1. O vacancy with added NH near the interface of amorphous HfO2 on amorphous In2O3, at a depth of 1.3 Å in amorphous In2O3 from interface 1: r2SCAN (remark: one site in one model; one charge is only metastable; the glass itself may hold the carrier; the passivant doesn't stay bonded at the defect; a nearby site is lower; a lower state of another sort isn't counted; includes a wider rearrangement of the stack; its depth differs with its charge; the same calculation in HSE06 missed its lab check) transition level above valence band of amorphous In2O3 (+4/+3) 1.53 eV